First-principles data

DFT (r2SCAN) predicts that CNbOZr (space group P4/mmm) has a DOS near E<sub>F</sub> (about ±0.2 eV) of 0.378 states/eV per atom, an average Fermi velocity of 7.669 10⁵ m/s, a ħω_p (directional average) of 7.301 eV, an in-plane Drude plasma frequency of 8.215 eV, an intraband plasma energy for polarisation parallel to the c axis of 4.995 eV and a direction-averaged ρλ of 7.515 10⁻¹⁶ Ω m².